compound	space group	system	functional	result
AgMg2GaS4(101)	I-42m	top layer a half-occupied layer of Ag, then S, from the bulk band edges	r²SCAN	electron affinity 3.52 eV
Pd8Al21	I41/a	(100) surface, ending in half a plane of Al over Al and Al	r²SCAN	work function 4.24 eV
As2S3	R-3m	-	r2SCAN+rVV10	layer thickness between outermost nuclei 6.09 Å; layer strain when freed -0.2 %; layer spacing in the crystal 9.02 Å; shortest contact between layers 3.61 Å
In2AsP(110)	I-42d	top layer In2AsP, then In2AsP, from the bulk band edges	HSE06	ionization potential 5.39 eV